Calculated properties

amorphous Si3N4 with 4.3 NH2 and 4.3 NH per nm², reaction N-H* + Ru(dmpd)2 → N-Ru(dmpd)* + Hdmpd (Ru(dmpd)2 = bis(2,4-dimethylpentadienyl)ruthenium) at a full inhibitor layer of acetylacetone (enol) (bound by Hacac + NH2* → C5H7O2* + NH3; 3.4 per nm²), 1.16 nm² cell, gas at 10 Pa by transition-state theory on ωB97M-V//r2SCAN+rVV10 (remark: not checked against measurements; from a constrained structure, not a true saddle; its edge-sharing tetrahedra may be unusually reactive; one patch of a glass that a learned potential made; the slab has a lower form; with estimated vibrations) -> common logarithm of the forward reaction rate coefficient (per second, from the adsorbed state) at 250 °C -83.4
methylated amorphous SiO2 with 2.8 Si-CH3/nm² and 1.4 OH/nm² (model of SiOCH), reaction toluidine → C7H8N* + H* (by N-H scission, opening one of the surface's Si-O bonds; toluidine = p-toluidine), 1.45 nm² periodic slab, gas held at 10 Pa by transition-state theory on optB88-vdW//r2SCAN+rVV10 (remark: r2SCAN+rVV10 missed its lab check on sticking probabilities; one patch of a glass that a learned potential made; the slab may have a lower form; with estimated vibrations) -> common logarithm of the forward reaction rate coefficient (per second, from the adsorbed state) at 250 °C -5.5